Compound & Symmetry & Case & Functional & Remark & Result \\
\hline
Ni2Si & Pnma & 0.2 at.% excess Ni & r2SCAN + transition-state theory with r2SCAN vibrations & this method missed its lab check on diffusion in compounds; a lower path may exist & activation energy for net-transport (non-tracer) diffusion of whole formula units along the c axis at 300 °C 2.54 eV; common logarithm of the c-axis net-transport diffusivity (not the tracer value) of whole formula units in cm²/s at 100 °C -36.7; common logarithm of the c-axis net-transport diffusivity (not the tracer value) of whole formula units in cm²/s at 300 °C -24.7; common logarithm of the c-axis net-transport diffusivity (not the tracer value) of whole formula units in cm²/s at 400 °C -21.4; D0 for net transport of whole formula units (not tracer), ∥ c 0.004 cm²/s; c-axis activation volume for net diffusive transport of whole formula units (not tracer diffusion) 1.15 atomic volumes \\
H–Ge(100)(2×1) with one Ge–H bond per dimer atom & - & gain peak (mostly the rock of CH3 bonded to N; the 3rd highest in wavenumber of 3 such) in the infrared difference spectrum (after less before, reacting groups only, field normal to the surface, 20 cm-1 line width) of the step Ge-H* + Hf(NMe2)4 → Ge-Hf(NMe2)3* + HNMe2, 1.3 nm² surface cell & r2SCAN+rVV10 & not checked against measurements; this method's intensities are noisy on Si and Ge, and weak ones by twofold or more; the product may have lower forms & increase in infrared intensity per cell (equivalent single line of the same height) 4.9 km/mol \\
wz-AlN with V_N at the 180° DW on (10-10) & - & IDB*-type inversion domain wall (zigzag), defect in the +1 charge state, areal defect density 1/185 Å⁻² & LDA on r2SCAN+rVV10 geometries & not checked against measurements; uncorrected for its images' field, which can attract the wall & defect binding energy at the domain wall, where positive values favor binding 0.214 eV; absolute difference in defect energy between the two domains 0.000 eV \\
reaction IrCp(CO)2* + H* → Ir(CO)2* + CpH* on Ir(211) & - & - & harmonic transition-state theory on optB88-vdW//rev-vdW-DF2 & the same calculation in rev-vdW-DF2 missed its lab check on barriers; a pose with a barely broken bond is lower; the saddle is only one stage's, and another may be higher; DFT didn't follow the whole path & log10 of the forward rate constant in site⁻¹ s⁻¹ at 200 °C and unit coverages 2.9; log10 of the forward rate constant in site⁻¹ s⁻¹ at 300 °C and unit coverages 4.8; log10 of the forward rate constant in site⁻¹ s⁻¹ at 400 °C and unit coverages 6.1 \\
corundum (alumina) & - & complex formed by Mg replacing Al and the H interstitial, charge +1, spin 1/2, about C1 symmetry, nucleus: O with 3 Al at 1.88 to 1.99 Å, with the most spin & HSE06 & this charge is never the stable one & smallest-magnitude principal value of the ¹⁷O hyperfine tensor 68.5 MHz; intermediate-magnitude principal value of the ¹⁷O hyperfine tensor 68.6 MHz; principal component of A(¹⁷O) with the largest absolute value -297 MHz; A_iso^core(¹⁷O) 102 MHz \\
polar o-HfO2 with 6.25% of the cations replaced by Ce & - & single-domain (001) epitaxial film at +2% in-plane biaxial strain, single Hf30Ce2O64 SQS, 1 ∥ long axis, 3 ∥ polarization defined relative to the fluorite phase & LDA & not checked against measurements & e33 -2.11 C m⁻²; e31 -2.19 C m⁻²; e32 -1.61 C m⁻²; e15 -0.39 C m⁻²; e24 0.55 C m⁻² \\
amorphous multicomponent oxide with In, Ga and Zn cations in a mole ratio of 1:3:2 & - & Zn atom (bonded to 5 O; 2.36 Å from the defect) at interstitial H (charge -1; as a hydroxyl; nearest metals Zn at 2.4 Å, Zn at 2.5 Å, Zn at 2.8 Å, In at 2.9 Å and Ga at 2.9 Å) & r²SCAN & not checked against measurements; a learned potential made the glass; metals trap two of the electrons, and in HSE06 such forms are almost never as stable as charge +1; without the cell's charged background, about 0.2 eV higher per unit of positive charge; with the core hole its sign may differ & initial-state contribution to the Zn 1s binding energy shift from the average over Zn atoms in the defect-free film 0.01 eV; change in the atom's initial-state Zn 1s binding energy on introducing the defect 0.20 eV \\
a-InGaZnO4 model prepared by cooling at 270 K/ps & - & O atom (neighbours Zn at 2.00 Å (which has 4 O), Ga at 2.01 Å (5 O), In at 2.06 Å (6 O), In at 2.26 Å (5 O)), quenched configuration 3, free of defects, after an energy-lowering rearrangement, broadening width 1 eV, measured ZnO peak used as the energy calibration standard & LAK with a full core hole on r2SCAN geometries & such values missed their lab check; a learned potential made the glass & O K-edge XANES onset energy at σ = 0.25 Mb 531.75 eV; center of gravity of the O K-edge absorption from 528 to 548 eV 538.82 eV; oxygen K-edge absorption peak energy (1st of 3 peaks) 533.2 eV; energy of the 2nd of 3 maxima in the oxygen K-edge X-ray absorption spectrum 540.7 eV; energy of the 3rd of 3 peaks in the O K-edge XAS spectrum 545.4 eV \\
I loss from SiHI3* to give SiHI2* and I* on Si-terminated C49-TiSi2(021) (a axis shortest, b axis longest) & - & - & RPBE//rev-vdW-DF2 & the saddle is mainly another motion than the bond's breaking; the reactant is unbound in this method, so this means little & activation energy (Ea) relative to the adsorbed reactant state 0.23 eV \\
gas-phase reaction GaH2(NEt2) → GaH3 + EtN=CHMe & - & - & PBE0-D3(BJ) & not checked against measurements & molar enthalpy of reaction, Δ_rH_m, at 298 K 130.3 kJ/mol; reaction entropy change at 298 K, 1 bar 161 J/(mol K) \\
Ru(EtCp) adsorbed on Ru/Si-terminated CsCl-type RuSi(110) & - & - & rev-vdW-DF2 & this method missed its lab check & formation energy (reference species: Ru(s), CH4(g), H2(g)) 6.28 eV \\
pristine Ru(0001) & - & reaction [C4H9S]* + HfCpCl3 → Cl* + [C4H9S]Hf(C5H5)Cl2 (HfCpCl3 = trichloro(cyclopentadienyl)hafnium) at a full inhibitor layer of butanethiol (bound by BuSH → C4H9S* + ½ H2; 5.7 per nm²), less one molecule per cell,, surface cell area 1.57 nm² & optB88-vdW//r2SCAN+rVV10 & not checked against measurements; from a constrained structure, not a true saddle & TS energy relative to separated reactants 0.94 eV; activation barrier from the adsorbed state 1.67 eV \\